| compound | symmetry | case | functional | result |
|---|---|---|---|---|
| Be1 Cd3 S2 Te2(11$\bar{2}$0) surface | R3m | 6.3 Å film | HSE06 | electron affinity 3.60 eV |
| ordered In$_{0.2}$Ga$_{0.8}$Sb(100) surface | Imm2 | 8.8 Å film | BEEF-vdW | ionization energy 4.75 eV |